BaCaOS [P63mc, No. 186]; PBEsol+U+D4; elastic stiffness constant C33: 66.38 GPa; elastic stiffness constant C44: 24.91 GPa; Voigt-Reuss-Hill Poisson ratio ν_VRH: 0.343; longitudinal sound velocity vl (polycrystalline): 4.593 km/s; S-wave velocity of the polycrystalline material: 2.243 km/s; θD from the mean sound velocity: 257.5 K
Ti6Mn3TlIn2 [Cmmm, No. 65]; PET-OMat-S (machine-learned potential) (remark: without LO-TO splitting); highest Γ-point phonon frequency: 293 cm⁻¹
ordered In0.5Al0.5P [P-4m2, No. 115]; TASK; calculated minimum vertical band gap: 2.337 eV; vs experimental value: In0.5Al0.5P (alloy, F-43m): smallest direct gap 2.61 eV (film, 6e+17 carriers per cm³, p-type cladding layer in laser structure, photoreflectance)
InSe2 [C2/m, No. 12]; r2SCAN+D3(BJ); a-axis lattice constant: 7.284 Å; length of lattice vector b: 3.909 Å; c lattice constant: 11.09 Å; density ρ: 5.774 g/cm3; mean nearest-neighbour (NN) spacing: 2.554 Å; mean interatomic distance between indium and its 5 nearest neighbouring atoms: 2.723 Å
Sr3PbSe4 [P4/mmm, No. 123]; LDA; formation energy: -1.72 eV per atom
In3BPSb3 [R3m]; HSE06; density of states within about 0.2 eV of the Fermi energy: 0.041 states/eV per atom
SrAg2Zn2 [I4/mmm, No. 139]; HSE06 (remark: doubtful: it relaxed to a cell whose proportions differ from the given one's by over 8%; without LO-TO splitting); highest Γ-point phonon frequency: 160 cm⁻¹
RbIn2TlSe4 [P-6m2, No. 187], +1% biaxial strain in the (10-10) plane; GGA-PBEsol; strain energy: 1.187 meV per atom; average in-plane normal stress (+ tensile, − compressive): 0.692 GPa
BaCdPt2O6 [Amm2, No. 38]; GGA-PBEsol; calculated minimum vertical band gap: 0.931 eV
SbTe2 [C2/m, No. 12]; LDA; wavenumber of the lowest-lying optical phonon at the Brillouin zone centre (negative if imaginary): 36.88 cm⁻¹
VPtNi [P-6m2, No. 187]; HISS (remark: without LO-TO splitting); highest Γ-point phonon frequency: 275 cm⁻¹
Nb2CN [Imm2, No. 44]; OFR2; density of states within about 0.4 eV of the Fermi energy: 0.507 states/eV per atom; energy relative to the composition-weighted average of NbN and NbC in their P-6m2 forms: -30.23 meV per atom
Fe3Cu [P63/mmc]; r²SCAN; calculated energy gap: 0.00 eV
Cu2ZnSiS4 [Pc], -0.75% biaxial strain in the (001) plane; PET-MAD-S 1.6+D3(BJ) (machine-learned potential); strain energy: 0.878 meV per atom; average in-plane normal stress (+ tensile, − compressive): -1.089 GPa
SrPH [R3m, No. 160]; GLLB-SC; hole effective mass mh* harmonically averaged over directions: 0.422 m_0
Al4AsSb3 [P-4m2], -1% uniaxial strain along [100]; RS-DDH; calculated minimum vertical band gap: 1.345 eV
NbZr2C [Cmcm, No. 63], +3% biaxial strain in the (010) plane; PET-OMat-S (machine-learned potential); strain energy: 21.96 meV per atom; average in-plane normal stress (+ tensile, − compressive): 6.633 GPa
Mg3BeO4 [P63mc, No. 186]; GGA-PBEsol; me*: 0.39 m_0
ScGe2 [Cmcm, No. 63], +2% biaxial strain in the (001) plane; mBEEF; density of states within about 0.2 eV of the Fermi energy: 0.408 states/eV per atom; strain energy: 8.683 meV per atom; average in-plane normal stress (+ tensile, − compressive): 2.967 GPa
CaPdO3 [C2/m]; MACE-MPA-0 (machine-learned potential); wavenumber of the lowest-lying optical phonon at the Brillouin zone centre (negative if imaginary): -106.7 cm⁻¹
NbWRu6Si4 [I4/mmm, No. 139]; PET-OMat-S (machine-learned potential); atomic volume: 13.5 A^3/atom
AgCd2GaSe2S2 [Fmm2, No. 42]; GGA-PBEsol; S-wave velocity of the polycrystalline material: 1.841 km/s; θD from the mean sound velocity: 212.8 K
ordered Ga0.4Al0.6P0.2Sb0.8 [R3m, No. 160], +1.5% shear strain between [0001] and [11-20]; r²SCAN; strain energy: 0.610 meV per atom; τ: 0.477 GPa
Cs2AuBr [Fm-3m, No. 225]; vdW-DF3-opt2; me*: 0.38 m_0